Calculated properties

According to LDA, LaNi2SnP (P4/nmm, tetragonal) has a near-Fermi-level density of states (DOS, window half-width ≈ 0.2 eV) of 0.621 states/eV per atom.
At the HLE17 level, a (001) slab of CoNi (~8 Å thick ({10-11} of the parent hexagonal lattice), outermost Co replaced by Ir) shows a near-Fermi-level density of states (DOS, window half-width ≈ 0.2 eV) of 1.171 states/eV per atom, a spin polarization near the Fermi level of -62.71 % and a maximum local spin moment of 1.898 μ_B.
At the LDA level, a NpS2(001) slab (P4/nmm, tetragonal) (22.4 Å thin film) shows a near-Fermi-level density of states (DOS, window half-width ≈ 0.2 eV) of 2.109 states/eV per atom, a spin polarization near the Fermi level of 85.54 % and a maximum local spin moment of 3.242 μ_B.
According to HSE06, a Zr2Co2Sn(101) slab (P4/mbm, tetragonal) (11.9 Å thin film) has a near-Fermi-level density of states (DOS, window half-width ≈ 0.2 eV) of 0.403 states/eV per atom.
At the HSE12s level, the (11-20) surface of LaFe2Si (R3m) (7.8 Å film) shows a near-Fermi-level density of states (DOS, window half-width ≈ 0.2 eV) of 0.487 states/eV per atom, a spin polarization near the Fermi level of -10.10 % and a maximum local spin moment of 3.110 μ_B.
According to LDA, Y2CoAl4Ge2 (I4/mmm, tetragonal) has a near-Fermi-level density of states (DOS, window half-width ≈ 0.2 eV) of 0.249 states/eV per atom.
According to r2SCAN, a (111) slab of Pt3O4 (triplatinum tetroxide) (Pm-3n, cubic) (8.1 Å thin film) has a near-Fermi-level density of states (DOS, window half-width ≈ 0.2 eV) of 0.811 states/eV per atom.
According to optB86b-vdW, a (0001) slab of Ru (elemental ruthenium) (R-3m, rhombohedral) (17.1 Å thin film) has a near-Fermi-level density of states (DOS, window half-width ≈ 0.2 eV) of 1.039 states/eV per atom.
At the PBEsol level, the (100) surface of Sr2Ag2NiO2Se2 (I4/mmm) (5.9 Å film) shows a near-Fermi-level density of states (DOS, window half-width ≈ 0.2 eV) of 0.496 states/eV per atom, a spin polarization near the Fermi level of -53.86 % and a maximum local spin moment of 0.884 μ_B.
At the PBEsol level, La3Bi7 (Cmmm, orthorhombic) shows a near-Fermi-level density of states (DOS, window half-width ≈ 0.2 eV) of 0.532 states/eV per atom.
According to r2SCAN, a (110) slab of TaO2 (tantalum(IV) oxide) (I4_1/a, tetragonal) (3.4 Å thin film) has a near-Fermi-level density of states (DOS, window half-width ≈ 0.2 eV) of 0.457 states/eV per atom.
According to rev-vdW-DF2, a Ca3Ag2Zn(100) slab (Cmmm, orthorhombic) (5.1 Å thin film) has a near-Fermi-level density of states (DOS, window half-width ≈ 0.2 eV) of 0.937 states/eV per atom.
At the HSE06 level, a Pt2NiCu3(100) slab (C2/m, monoclinic) (11.7 Å thin film) shows a near-Fermi-level density of states (DOS, window half-width ≈ 0.2 eV) of 0.380 states/eV per atom.
At the HSE06 level, LaRhGa (P63/mmc) shows a near-Fermi-level density of states (DOS, window half-width ≈ 0.2 eV) of 0.550 states/eV per atom.
According to PBEsol, a (10-10) slab of Fe3Ga (~13 Å thick, outermost Fe replaced by Ni) has a near-Fermi-level density of states (DOS, window half-width ≈ 0.2 eV) of 0.823 states/eV per atom, a spin polarization near the Fermi level of -27.90 % and a maximum local spin moment of 2.373 μ_B.
According to r2SCAN+D3(BJ), Ti3Se2 (I4/mmm, tetragonal) has a near-Fermi-level density of states (DOS, window half-width ≈ 0.2 eV) of 0.417 states/eV per atom.
According to LDA, a Ti2V3Si4(010) slab (P2_1/c, monoclinic) (9.6 Å thin film) has a near-Fermi-level density of states (DOS, window half-width ≈ 0.2 eV) of 0.737 states/eV per atom.
According to HISS, the (11-20) surface of La3ZnIn2 (P-3m1) (8.1 Å film) has a near-Fermi-level density of states (DOS, window half-width ≈ 0.2 eV) of 0.776 states/eV per atom.
According to SG4, the (10-10) surface of Sr2Pt3Zn6 (P-62m) (20.0 Å film) has a near-Fermi-level density of states (DOS, window half-width ≈ 0.2 eV) of 0.379 states/eV per atom.
At the HSE06 level, a Th2Pd2In(100) slab (P4/mbm, tetragonal) (11.7 Å thin film) shows a near-Fermi-level density of states (DOS, window half-width ≈ 0.2 eV) of 0.687 states/eV per atom.
At the PBEsol level, a Pt3Pd2Ga(010) slab (C2/m, monoclinic) (8.4 Å thin film) shows a near-Fermi-level density of states (DOS, window half-width ≈ 0.2 eV) of 1.277 states/eV per atom.
According to HSE06, a CaCu2Si(10-10) slab (R-3m, rhombohedral) (3.5 Å thin film) has a near-Fermi-level density of states (DOS, window half-width ≈ 0.2 eV) of 0.137 states/eV per atom.
According to HISS, a Co5Cu(11-20) slab (P-6m2, hexagonal) (7.4 Å thin film) (remark: doubtful: the run may have ended in a false, metastable or unconverged electronic or spin state) has a near-Fermi-level density of states (DOS, window half-width ≈ 0.2 eV) of 0.203 states/eV per atom, a spin polarization near the Fermi level of 33.20 % and a maximum local spin moment of 2.201 μ_B.
At the r2SCAN level, SrMgGe3 (Cmcm, orthorhombic) shows a near-Fermi-level density of states (DOS, window half-width ≈ 0.2 eV) of 0.296 states/eV per atom.